PbHOBr (space group P63mc, No. 186) by HSE (remark: doubtful: it includes the strain energy of another functional's geometry) => formation energy -1.1 eV/atom